Within rev-vdW-DF2, N-terminated ε-TaN(10-11) with Ta in place of one N atom in the top plane (tantalum relaxes away from the ideal site) is found to have a height of Ta above the clean surface's top atoms of 0.77 Å, a displacement of Ta from the lattice site of 1.34 Å, a distance from Ta to the nearest N of 2.14 Å, a distance from Ta to the nearest Ta of 2.60 Å, a Bader charge of Ta of 0.11 e and a largest displacement of a host atom of 0.19 Å.
Within rev-vdW-DF2, a single Ta-for-Co substitution in the surface plane of CoSi2(110) with mixed Co/Si termination is found to have a height of Ta above the clean surface's top atoms of -0.05 Å, a displacement of Ta from the lattice site of 0.69 Å, a distance from Ta to the nearest Si of 2.54 Å, a Bader charge of Ta of 0.80 e and a largest displacement of a host atom of 0.87 Å.